{"formula": "monoclinic ZrSeTe", "sg": "P2/m", "xc": "rev-vdW-DF2", "remark": "doubtful: it relaxed to a cell whose proportions differ from the given one's by over 8%", "N(E) within ~0.4 eV of EF [states/eV per atom]": 0.256, "total energy with respect to the C2/m-ordered phase [meV/atom]": 6.698}
{"formula": "monoclinic NiAgCu₆", "sg": "P2/m", "xc": "EAM (force field)", "bulk modulus B [GPa]": 114}
{"formula": "anatase (titanium dioxide)", "case": "-3% equibiaxial strain in (001), other strain components zero", "xc": "LDA", "calculated band-gap energy [eV]": 2.23, "lab value": "unstrained TiO2 (anatase, I41/amd): band gap 3.2 eV (bulk value)"}
{"formula": "tetragonal Ti₃Ru", "sg": "P4/mmm", "xc": "vdW-DF", "N(E) within ~0.2 eV of EF [states/eV per atom]": 1.270, "average vF [10⁵ m/s]": 2.762}